First-principles data

TASK gives extra Ga atom at an interstitial site near the amorphous Al$_2$O$_3$/amorphous InGaZn$_4$O$_7$ interface (depth 1.0 Å in amorphous InGaZn$_4$O$_7$ measured from interface 1, bonds to 5 O in the +3 charge state and to 3 O and 1 Zn in the +1 state) (remark: one site in one model; a metastable level in HSE06; includes a wider rearrangement of the stack; the defect moves or rebonds away from this site; the same calculation in HSE06 missed its lab check) a Fermi level above the amorphous InGaZn$_4$O$_7$ VBM at which charge states +2 and +1 have equal formation energy of 1.38 eV.